Computed values

DFT (PBEsol) predicts that tin substituted into the Σ9 (221)[1-10] symmetric tilt grain boundary of fcc gold (one Sn atom per 0.51 nm² of boundary, pulled along its normal at 0 K with the lateral lattice held, 76-site bicrystal 5.8 Å across at its narrowest with boundaries 13 Å apart) (remark: not checked against measurements) has a change in the ideal tensile strength from the clean boundary's of -27.0 %. rev-vdW-DF2//r2SCAN+rVV10 gives the reaction O-H* + SnI4 → O-SnI3* + HI (first ligand exchange) on (101) face of α-cristobalite (SiO2) bearing 4.9 single silanols (≡Si–OH) per square nanometre (1.63 nm² cell) (remark: r2SCAN+rVV10 missed its lab check on barriers) an activation barrier (from the adsorbed state) of 1.11 eV, a transition-state energy (relative to the separated reactants) of 0.46 eV, a reverse barrier (from the adsorbed products) of 0.35 eV and an overall barrier (largest rise from any state to a later one, desorption included) of 1.13 eV. DFT (PBEsol) predicts that the band of the umbrella of CH3 bonded to Ga (2 modes per cell) at the reacting site before the step O-GaMe2* + H2O → O-GaMe(OH)* + CH4 (earlier: GaMe3 binds at O-H and loses Me as CH4) on amorphous InGaZnO4 with 6.9 OH/nm² (1.2 nm² cell) (remark: not checked against measurements; one small patch, and a learned potential made the glass; noisy force constants; rough, from few k-points) has an infrared intensity (per cell, summed over both in-plane directions) of 15 km/mol. LAK on r2SCAN geometries predicts that a Zn atom (bonded to 3 O and 1 H; to 4 O without the defect; 1.76 Å from the defect) at an O vacancy holding two H (charge 0; as two H on metals; the missing O was bonded to 1 Ga and 3 Zn; nearest metals Zn at 2.0 Å, Ga at 2.2 Å, Zn at 2.3 Å, Zn at 2.3 Å and Ga at 3.3 Å) in amorphous Ga-Zn oxide (Ga:Zn = 1:2) (remark: such values missed their lab check; a learned potential made the glass; the sign means little, as η is near 1) has a quadrupole coupling C_Q of ⁶⁷Zn of -30.9 MHz. RPBE predicts that the fcc Al Σ19(331)[1-10] STGB containing a solute Si atom (one solute atom per 0.87 nm²) (remark: only its sign in r2SCAN was checked against measurements) has a Rice-Wang change in the work of separation per solute atom (negative if embrittling) (solute left where the cleavage finds it) of 0.02 eV. HSE06 ΔSCF on r2SCAN+rVV10 geometries predicts that an O atom (in CHO2; bonded to C, and to In of the surface; one of 2 alike) of reacted HCOOH (split into CHO2 (on In) and H (on O)) on bare bixbyite In2O3(111) (coverage 0.56 per nm²) (remark: not checked against measurements; other products may be lower) has a core-level O 1s binding-energy shift (relative to O bonded to C in gaseous HCOOH) of -1.63 eV. HSE06 hybrid DFT predicts that La on the Zr site complexed with La on the Zr site in HfZrO4 (HZO) in Pc (polar orthorhombic phase, Hf and Zr in alternate (001) planes, charge -1, spin 1/2, about C1 symmetry, nucleus: Zr with 7 O at 2.02 to 2.28 Å, 2.12 Å from the atom with the most spin) (remark: this charge is never the stable one) has a quadrupole coupling eQVzz/h of ⁹¹Zr of 39.7 MHz, a field-gradient asymmetry η of 0.77, a net spin on the atom (in its Voronoi cell) of -0.013 electrons, a net s spin on the atom (in its PAW sphere) of -0.003 electrons and a net d spin on the atom (in its PAW sphere) of -0.010 electrons. DFT (PBEsol) predicts that a lone Nb ad-atom on Mo(211) (remark: the same calculation in r2SCAN+rVV10 missed its lab check on metal adatoms) has an adsorption energy from the free atom (negative if bound) of -7.333 eV. r2SCAN on r2SCAN+rVV10 geometries predicts that a Si atom (in a molecule with no bond to the surface; bonded to N and 3 C; one of 2 alike) of intact adsorbed SiMe3(NHSiMe3) on hydroxylated α-Al2O3 (0001) facet with bridge-bonded OH at a surface concentration of 15.3/nm² (coverage 0.73 per nm²) has a Bader charge of Si (ground state) of 2.88 e, a Bader charge of Si (with the core hole, counting its charge) of 2.15 e and an adsorbate's gain of Bader electrons with the core hole (which overstates the charge transfer) of 0.06. RPBE//rev-vdW-DF2 gives the reaction SiH3CH3* → CH3* + SiH3* on Si-terminated NiSi2(111) precovered with 5.2 CH3 per nm² (1.15 nm² cell) (remark: it binds differently on the clean surface) an energy of the transition state less that on the clean surface, both relative to the gas of 0.62 eV. HISS + one-dimensional multiphonon theory with HSE06 coupling predicts that Mg on the Ga site complexed with a N-site vacancy in GaN (gallium nitride) (net spin 0 μB at charge +2 and 1 μB at charge +1) (remark: one charge is never the lowest (negative U); from an extrapolated curve; other routes probably dominate; such values missed their lab check badly, and real capture can be far faster) has a direct multiphonon capture cross-section at 300 K (electron capture at charge +2) of 8.9e-21 cm². HSE06 ΔSCF on r2SCAN+rVV10 geometries predicts that an O atom (bonded to C, and to 2 La of the surface) of intact adsorbed HCOOH on hexagonal La2O3 with a bare (0001) surface (coverage 0.83 per nm²) (remark: not checked against measurements; at best metastable, as a reacted form is lower; a bond of the surface opens; a little less sure, as it converged slowly) has a core-level O 1s binding-energy shift (relative to O bonded to C in gaseous HCOOH) of -3.73 eV. r2SCAN on HSE06 geometries predicts that Al on C's site next to O on C's site in C in Fd-3m (charge 0, spin 1/2, about Cs symmetry, nucleus: C with 4 C at 1.50 to 1.55 Å, 1.5 Å from the atom with the most spin) has a net spin on the atom (in its Voronoi cell) of -0.011 electrons. r2SCAN meta-GGA gives a Ga atom (bonded to 4 O; 3.96 Å from the defect) at an O vacancy holding one H (charge +1; as H on metal; the missing O was bonded to 2 Ga and 1 Zn; nearest metals Ga at 1.7 Å, Ga at 2.2 Å, Zn at 2.7 Å, Ga at 2.9 Å and Ga at 3.5 Å) in a-In–Ga–Zn–O with cation ratio In:Ga:Zn = 1:4:1 (remark: such values missed their lab check; a learned potential made the glass; the sign means little, as η is near 1) a quadrupole coupling C_Q of ⁷¹Ga of -17.9 MHz and a field-gradient asymmetry η of 0.91. PBE0-D3(BJ)//ωB97X-D3(BJ) gives the product complex of the gas-phase reaction MoH2Cp2 + SiH(NH2)3 → MoH3Cp + Si(NH2)3(cyclo[CHCHCHCHCH]) (singlet; second reactant: a molecular model of a hydride on nitride; surface modeled: silicon nitride) (remark: not checked against measurements) an enthalpy at 298 K relative to the separated reactants of 53.0 kJ/mol. DD-RSH-CAM predicts that Pb on the Zn site in orthorhombic MgZnO2 in Pmc21 (an ordered alloy) (remark: spin-orbit coupling matters here, and is left out; the host's gap may be too wide) has a transition level above valence band (+2/+1) of 2.83 eV, a transition level below conduction band (+2/+1) of 2.91 eV, a transition level above valence band (+1/0) of 3.46 eV and a transition level below conduction band (+1/0) of 2.27 eV. r2SCAN meta-GGA predicts that a Ga atom (bonded to 4 O; 3.47 Å from the defect) at interstitial H (charge -1; as a hydroxyl; nearest metals Ga at 2.5 Å, Ga at 2.5 Å, Ga at 2.6 Å, Ga at 3.0 Å and Ga at 3.1 Å) in amorphous gallium-zinc oxide (2:1 Ga:Zn) (remark: not checked against measurements; a learned potential made the glass; metals trap two of the electrons; includes a lasting rearrangement of the glass; without the cell's charged background, about 0.2 eV higher per unit of positive charge; with the core hole its sign may differ) has an initial-state Ga 1s binding-energy shift (relative to its element's mean in the defect-free film) of 0.06 eV and an initial-state Ga 1s binding-energy shift (relative to the same atom without the defect) of -0.10 eV. RPBE//r2SCAN+rVV10 gives the etch step (*N)2SiF2 + H2O(g) → (*N)SiF2(OH) + *NH (H2O breaking the Si-N back bond; once the site has reacted with 1 HF; the site also has a dative bond to *NH2) on (0001) surface of β-Si3N4 terminated by F (6.0 nm⁻²) and NH (6.0 nm⁻²) (1.50 nm² cell) (remark: r2SCAN+rVV10 missed its lab check on barriers; a higher saddle may lie on the way; a lower path may exist) an activation barrier (from the adsorbed state) of 1.43 eV and a transition-state energy (relative to the separated reactants) of 1.33 eV. r2SCAN on r2SCAN+rVV10 geometries predicts that one triplet O2 molecule in glassy TiSi2O6 (at one cell's lowest site, centred 2.61 Å from the nearest atom of the undisturbed glass, closest contact O to Ti 2.57 Å) (remark: not checked against measurements; a learned potential made the glass; the search can miss sites where the gas takes an electron or reacts) has a solution energy (from the free gas, negative if bound) of 0.01 eV. ωB97M-V//ωB97X-D3(BJ) predicts that the reactant complex of the gas-phase protolysis TiF4 + CH3C(O)OH → Ti(CH3C(O)O)F3 + HF (singlet) (remark: not checked against measurements) has an enthalpy at 298 K relative to the separated reactants of -69.0 kJ/mol. ωB97X-D3(BJ) predicts that the saddle point for the gas-phase Si(OCH3)4 + Zn(C2H5)2 → Si(CH2CH3)(OCH3)3 + Zn(C2H5)(CH3O) ligand-exchange reaction (singlet path) has a Zn-O distance (forming bond) of 2.21 Å and a Zn-O Mayer bond order (forming bond) of 0.19. r2SCAN+rVV10 predicts that the reaction N-H* + AlMe3 → N-AlMe2* + CH4 (first ligand exchange) on aminated monoclinic HfO2(001), with 3.8 bridging NH2 and 3.8 bridging OH per nm² (1.06 nm² cell) (remark: this method missed its lab check on barriers) has an activation barrier (from the adsorbed state) of 1.05 eV, a transition-state energy (relative to the separated reactants) of -0.59 eV and a reverse barrier (from the adsorbed products) of 1.84 eV. r2SCAN meta-GGA predicts that Ga on Si's site at the Si core of the basal 90° Shockley partial in SiC in P63mc (4H polytype, Burgers vector 1/3⟨1-100⟩, line along ⟨11-20⟩, glide plane (0001), core structure: glide set, with the single-period reconstruction, one defect per 12.3 Å of line) (remark: this method missed its lab check in Si) has a binding energy to the dislocation (positive if they attract, charge -1) of 0.43 eV and a binding energy to the dislocation (positive if they attract, charge 0) of 1.44 eV. r2SCAN meta-GGA predicts that the 12 O atoms (those within 4 Å of the defect) at an O vacancy holding one H (charge +1; as H on metal; the missing O was bonded to 4 In; nearest metals In at 2.0 Å, In at 2.4 Å, In at 2.4 Å, In at 2.9 Å and In at 3.4 Å) in amorphous indium-zinc oxide (5:1 In:Zn) (remark: not checked against measurements; a learned potential made the glass; without the cell's charged background, about 0.2 eV higher per unit of positive charge) has a mean initial-state O 1s binding-energy shift (relative to the same atoms without the defect) of 0.16 eV.